r²SCAN predicts that largely disordered Sc/a-ZrO2, interfacial oxygen 7 nm⁻² (remark: a learned potential made the glass) has a metal work function after separation from the dielectric of 3.205 eV.
r²SCAN predicts that largely disordered BaOs/a-Al2O3, interfacial oxygen 2 nm⁻² (remark: a learned potential made the glass) has a metal work function after separation from the dielectric of 2.308 eV and a work of adhesion Wad for rigid separation of 2.515 J m⁻².
r²SCAN predicts that crystalline AgNi/a-HfO2, interfacial oxygen 2 nm⁻² (remark: a learned potential made the glass) has a metal work function after separation from the dielectric of 5.146 eV and a work of adhesion Wad for rigid separation of 1.850 J m⁻².
r²SCAN gives BeSi3/a-Al2O3 (remark: a learned potential made the glass) a metal work function after separation from the dielectric of 4.360 eV and a work of adhesion Wad for rigid separation of 2.379 J m⁻².
r²SCAN gives crystalline MoVC2/a-Al2O3, interfacial oxygen 4.5 nm⁻² (remark: a learned potential made the glass) a metal work function after separation from the dielectric of 5.034 eV.
r²SCAN gives largely disordered Au3Lu/a-HfO2, interfacial oxygen 4.5 nm⁻² (remark: a learned potential made the glass) a metal work function after separation from the dielectric of 4.473 eV.
r²SCAN gives Ir/a-ZrO2 (remark: a learned potential made the glass) a metal work function after separation from the dielectric of 5.216 eV and a work of adhesion Wad for rigid separation of 1.939 J m⁻².
r²SCAN predicts that crystalline Re3Ta/a-Al2O3, interfacial oxygen 4.5 nm⁻² (remark: a learned potential made the glass) has a metal work function after separation from the dielectric of 5.099 eV and a work of adhesion Wad for rigid separation of 2.144 J m⁻².
r²SCAN gives crystalline Mo3TiN4 on amorphous HfSiO4 with 7 O/nm² between them (remark: a learned potential made the glass) a metal work function after separation from the dielectric of 6.107 eV.
r²SCAN gives largely disordered Cr3Tl on amorphous Al2O3 with 7 O/nm² between them (remark: a learned potential made the glass) a metal work function after separation from the dielectric of 4.209 eV.
r²SCAN gives crystalline MoVN2/a-Al2O3, interfacial oxygen 7 nm⁻² (remark: a learned potential made the glass) a metal work function after separation from the dielectric of 6.281 eV.
r²SCAN predicts that AuZr/a-HfO2 (remark: a learned potential made the glass) has a metal work function after separation from the dielectric of 3.468 eV and a work of adhesion Wad for rigid separation of 3.118 J m⁻².
r²SCAN predicts that Ga3Co/a-HfO2 (remark: a learned potential made the glass) has a metal work function after separation from the dielectric of 4.228 eV and a work of adhesion Wad for rigid separation of 0.777 J m⁻².
r²SCAN gives crystalline Hf3ZrC4/a-HfO2, interfacial oxygen 4.5 nm⁻² (remark: a learned potential made the glass) a metal work function after separation from the dielectric of 4.664 eV.
r²SCAN predicts that AlSi/a-Al2O3 (remark: a learned potential made the glass) has a metal work function after separation from the dielectric of 4.231 eV and a work of adhesion Wad for rigid separation of 2.043 J m⁻².
r²SCAN gives Ru3Al/a-Al2O3 (remark: a learned potential made the glass) a metal work function after separation from the dielectric of 4.410 eV and a work of adhesion Wad for rigid separation of 1.834 J m⁻².
r²SCAN predicts that largely disordered Cr3Ba/a-HfO2, interfacial oxygen 7 nm⁻² (remark: a learned potential made the glass) has a metal work function after separation from the dielectric of 2.617 eV.
r²SCAN predicts that crystalline NbZrN2 on amorphous HfSiO4 with 2 O/nm² between them (remark: a learned potential made the glass) has a metal work function after separation from the dielectric of 4.515 eV and a work of adhesion Wad for rigid separation of 2.485 J m⁻².
r²SCAN gives NbSr/a-ZrO2 (remark: a learned potential made the glass) a metal work function after separation from the dielectric of 2.789 eV and a work of adhesion Wad for rigid separation of 3.141 J m⁻².
r²SCAN gives crystalline NbTi/a-HfO2 (remark: a learned potential made the glass) a metal work function after separation from the dielectric of 4.271 eV and a work of adhesion Wad for rigid separation of 3.506 J m⁻².
r²SCAN predicts that crystalline Sr/a-HfSiO4 (remark: a learned potential made the glass) has a metal work function after separation from the dielectric of 2.584 eV and a work of adhesion Wad for rigid separation of 3.001 J m⁻².
r²SCAN predicts that crystalline Ta3W/a-HfO2 (remark: a learned potential made the glass) has a metal work function after separation from the dielectric of 3.819 eV and a work of adhesion Wad for rigid separation of 3.422 J m⁻².
r²SCAN gives SnTi on amorphous HfO2 (remark: a learned potential made the glass) a metal work function after separation from the dielectric of 3.781 eV and a work of adhesion Wad for rigid separation of 1.521 J m⁻².
r²SCAN predicts that crystalline Pt3Ag/a-ZrO2, interfacial oxygen 7 nm⁻² (remark: a learned potential made the glass) has a metal work function after separation from the dielectric of 6.003 eV and a work of adhesion Wad for rigid separation of 1.755 J m⁻².